When the (111) surface of Y3Sb5O12 in I-43m (another cut) is calculated with r2SCAN, the surface energy is 0.89 J/m².
We ran r2SCAN+rVV10 on the (0001) face of Nb2Tl3Se4 in #160 and found that its surface energy is 0.30 J/m².
We ran r2SCAN on the (11-26) face of BeGeO3 in #167 and found that its surface energy is 1.02 J/m².
When the (132) face of MnNb2Zr3Ge3 in #71 is calculated with r2SCAN, the surface energy is 1.76 J/m².